Computed values

We ran vdW-DF2 on CdZnHg2STe3 (space group Amm2) (-2.4% biaxial strain in the (001) plane) and found that its energy relative to the unstrained structure is 4.612 meV atom⁻¹ and its mean in-plane stress σ_∥ (positive = tensile) is -0.868 GPa.
When CdI2-type NiO2 (-0.8% [1-100] uniaxial strain) is calculated with vdW-DF2 (remark: doubtful: it relaxed to a cell whose proportions differ from the given one's by over 8%), the energy relative to the unstrained structure is 0.645 meV atom⁻¹ and the σ (uniaxial, tension positive) is -2.269 GPa.
When Ga3Al2N4P (space group Cm) (+2% equibiaxial strain in (010), other strain components zero) is calculated with PET-OMat-S (machine-learned potential), the energy relative to the unstrained structure is 11.07 meV atom⁻¹ and the mean in-plane stress σ_∥ (positive = tensile) is 6.628 GPa.
We ran MACE-MPA-0 (machine-learned potential) on ordered In0.5Ga0.5S (space group P21/m) (+0.8% biaxial strain parallel to (010)) and found that its energy relative to the unstrained structure is 0.288 meV atom⁻¹ and its mean in-plane stress σ_∥ (positive = tensile) is 0.186 GPa.
We ran r²SCAN on ordered MgS0.25Se0.5Te0.25 (space group P-4m2) (-0.8% [110] uniaxial strain) and found that its energy relative to the unstrained structure is 0.158 meV atom⁻¹ and its σ (uniaxial, tension positive) is -0.233 GPa.
We ran PET-OMat-S (machine-learned potential) on Ag2CdI4 (space group I-42m) (+2.4% equibiaxial strain in (100), other strain components zero) and found that its energy relative to the unstrained structure is 3.119 meV atom⁻¹ and its mean in-plane stress σ_∥ (positive = tensile) is 0.499 GPa.
We ran r²SCAN on ordered GaSe0.75S1.25 (space group P1) (+2.4% biaxial strain parallel to (001)) and found that its energy relative to the unstrained structure is 4.120 meV atom⁻¹ and its mean in-plane stress σ_∥ (positive = tensile) is 1.182 GPa.
When CuF3 (space group P6322) (-1% biaxial strain parallel to (10-10)) is calculated with r²SCAN, the energy relative to the unstrained structure is 1.061 meV atom⁻¹ and the mean in-plane stress σ_∥ (positive = tensile) is -1.609 GPa.
We ran PBEsol+D3(BJ) on LiHgBr3 (space group C2/m) (+0.5% biaxial strain in the (001) plane) and found that its energy relative to the unstrained structure is 0.120 meV atom⁻¹ and its mean in-plane stress σ_∥ (positive = tensile) is 0.144 GPa.
We ran LAK on Pb3Sn3S4Se2 (space group P3m1) (+2% [0001] uniaxial strain) (remark: doubtful: it relaxed to a cell whose proportions differ from the given one's by over 8%) and found that its energy relative to the unstrained structure is 0.503 meV atom⁻¹ and its σ (uniaxial, tension positive) is 0.273 GPa.
When AuAgCl6 (space group P312) (+3.38% shear, axes [0001] and [1-100]) is calculated with LDA, the energy relative to the unstrained structure is 1.121 meV atom⁻¹ and the shear stress component is 0.487 GPa.
When Li3Ti3Ir3SnSi2 (space group Imm2) (+1.5% biaxial strain parallel to (100)) is calculated with PBEsol, the energy relative to the unstrained structure is 6.498 meV atom⁻¹ and the mean in-plane stress σ_∥ (positive = tensile) is 4.896 GPa.